DFT results

Crystal  Symmetry  Theory  Formation energy from the elements [eV atom⁻¹]
NbBa2TlO6  Fm-3m, #225  DFT-r2SCAN  -2.60
boron phosphate (BPO4)  P21/c, #14  r²SCAN+rVV10  -2.47
leiteite zinc metaarsenite  -  DFT-r2SCAN  -1.40
VZnLiS4  I-4, #82  r²SCAN+rVV10  -0.95